Calculated properties

| Crystal | Space group | Method | Result |
|---|---|---|---|
| Hf2V3Pt | R-3m | DFT (r2SCAN) | Bader volume averaged over Hf sites 15.1 Å3; Bader volume averaged over V sites 14.2 Å3; Bader volume averaged over Pt sites 24.8 Å3 |
| monoclinic Cr₂Mn₃C₂ | C2/c, monoclinic | DFT (r2SCAN) | bulk modulus B_0 146 GPa |
| Zn2In2Se5 | R3m | hybrid DFT (HSE06) | theoretical electronic band gap 0.54 eV |
| BaMn(PO4)ClF | P21/c | r2SCAN+U | E_above_hull 0.0 meV/atom; mass per unit volume 4.24 g/cm3 |
| BiCu2Te3 | Cc | r2SCAN+rVV10 | 6s-projected local density of states at the Fermi level per eV per bismuth atom 0.061; 6p-projected local density of states at the Fermi level per eV per bismuth atom 0.14; 3d-projected local density of states at the Fermi level per eV per copper atom 0.40; 5s-projected local density of states at the Fermi level per eV per tellurium atom 0.011; 5p-projected local density of states at the Fermi level per eV per tellurium atom 0.77 |
| monoclinic K₄Tl₃MnO₈ | C2/m, monoclinic | DFT (r2SCAN) | V_zz at the Mn nucleus 1.82 ×10²¹ V/m²; electric field gradient asymmetry η at the manganese nucleus 0.39; modulus of the manganese nuclear quadrupole coupling e²Qq/h 14.5 MHz; highest Mn NQR frequency 4.24 MHz |
| C2P4O4S4F4 | P2/c | hybrid DFT (HSE06) | theoretical smallest valence-to-conduction band separation at the same k-point 5.10 eV; theoretical E_g^SOC 4.96 eV |
| monoclinic CH₃KO₄S | P2₁/c, monoclinic | DFT (r2SCAN) | bandgap (r2SCAN, SOC not included) 6.49 eV |
| VMoNiIr | Pmmm | DFT (r2SCAN) | ρ × λ (worst axis) 9.35 ×10⁻¹⁶ Ω m² |
| tetragonal U₂Rh₂In | P4/mbm, tetragonal | DFT (r2SCAN) | formation energy from the elements -0.57 eV atom⁻¹ |
| tetragonal CaIn₆Sn | P4/mmm, tetragonal | DFT (r2SCAN) | mean net atomic charge of Ca from Bader analysis 1.32 e; mean net atomic charge of In from Bader analysis -0.20 e; mean net atomic charge of Sn from Bader analysis -0.12 e |
| monoclinic KHIBr | Pm, monoclinic | DFT (r2SCAN) | bandgap (r2SCAN, SOC not included) 4.44 eV |